Simulation summary

Mo4Au (Fmmm) was studied in OFR2 (remark: doubtful: it includes the strain energy of another functional's geometry), where its formation energy equals 0.12 eV per atom. Within r2SCAN meta-GGA, HfNb3O8 (R-3m) (on the lattice of HfZr3O8) is found to have a mean distance to the closest neighbouring atom of 2.181 angstrom and a mean distance between the niobium site and the 8 closest atoms of 2.193 angstrom.